{"formula": "lanthanum copper palladium antimonide LaCuPdSb2", "sg": "P4/nmm", "case": "neutral boron at an interstitial site (B_i), cell size N_atoms = 40", "xc": "DFT-PBEsol", "density of states within about 0.4 eV of the Fermi level [states/eV per atom]": 0.360}
{"formula": "HfZr2MoN4", "sg": "P3m1", "case": "Ti substituting for Hf, 1 in 4", "xc": "DFT (r2SCAN)", "density of states within about 0.4 eV of the Fermi level [states/eV per atom]": 0.501}
{"formula": "CrPd3Au", "sg": "C2/c", "xc": "PET-OMat-S (machine-learned potential)", "remark": "not the ground state", "volume [Å³/atom]": 16}
{"formula": "potassium lithium sulfide KLiS", "case": "thin (100)-oriented layer, approximately 13 Å thick, with Cs on the outermost K sites", "xc": "hybrid DFT (HSE06)", "ionization potential [eV]": 4.0}
{"formula": "hafnium zirconium titanium nitride HfZrTiN2", "sg": "Cm", "xc": "DFT (r2SCAN)", "density of states within about 0.4 eV of the Fermi level [states/eV per atom]": 0.411, "energy of mixing from Zr2TiN2 and Hf2TiN2 in the C2/m structure [meV/atom]": 2.648}
{"formula": "Ag2Cu5Al5", "sg": "P3m1", "case": "neutral Cu-on-Al antisite (site 5 of 5), 48-atom cell, from the pure elements", "xc": "DFT (r2SCAN)", "remark": "doubtful", "formation energy [eV]": -0.5}
{"formula": "Ga2Al3As3Sb2", "sg": "Imm2", "case": "(010) facet, thickness t = 8.3 Å", "xc": "DFT (r2SCAN)", "electron affinity [eV]": 4.0}
{"formula": "hafnium zirconium titanium selenide HfZr2TiSe8", "sg": "P3m1", "xc": "r2SCAN+D3(BJ)", "lattice constant a [Å]": 3.724, "lattice constant c [Å]": 24.53}